Calculated properties

LDA on r²SCAN+rVV10 geometries predicts that a vacuum-separated HfO2 (101) slab containing 8 cation planes and constructed from the non-centrosymmetric orthorhombic structure (space group Pca2_1) (polar axis c, with 1 × (O added as a peroxide) on each face per 36 Å² cell) (remark: not checked against measurements; it may have no barrier to the lower form; only metastable) has a vacuum level at the polarization's positive face minus that at its negative face of -1.96 eV.
r²SCAN on r²SCAN+rVV10 geometries predicts that a vacuum-separated Hf0.5Zr0.5O2 (100) slab containing 6 cation planes and constructed from the non-centrosymmetric orthorhombic structure (space group Pca2_1) (polar axis c, Hf and Zr in alternate planes, with 1 HCl taken up on each face per 26 Å² cell) (remark: not checked against measurements; sensitive to the arrangement of H) has a vacuum level at the polarization's positive face minus that at its negative face of -0.22 eV.
r²SCAN on r²SCAN+rVV10 geometries gives a free-standing (001) film of 6 cation layers cut from polar orthorhombic (Pca21) ZrO2 (polar axis c, with 3 H2O taken up on each face and 1 × (H⁺ taken off on the positive face and H⁺ added on the negative face) per 27 Å² cell) (remark: not checked against measurements; some molecules are loosely bound and turn easily; sensitive to the arrangement of H) a vacuum level at the polarization's positive face minus that at its negative face of 0.89 eV.